a-InGaZnO (In:Ga:Zn = 1:1:4), nearest metal to an H on metal at an O vacancy holding two H (charge 0) by LAK on r2SCAN geometries (remark: such values missed their lab check; a learned potential made the glass; some sites include a lasting rearrangement of the glass) => max abs(C_Q) of ⁷¹Ga for 4 sites with Ga as that atom 18.4 MHz, 1σ variability of the ⁷¹Ga QCC magnitude (C_Q) among 4 Ga sites 5.7 MHz
N2O adsorbed on Ir(111) precovered with 7.8 Cl per nm², 1.03 nm² cell by rev-vdW-DF2 (remark: this method missed its lab check on clean surfaces; the search may have missed a lower arrangement of the layer) => adsorption energy E_ads (negative = bound) -0.17 eV